## Cd2SeTe (space group Pmn21, orthorhombic), (100) surface plane, 8.9 Å thin film
TPSS results
theoretical bandgap energy: 1.6 eV

## Ba4GeBr4 (space group P-1, triclinic)
WC results
theoretical bandgap energy: 0.8 eV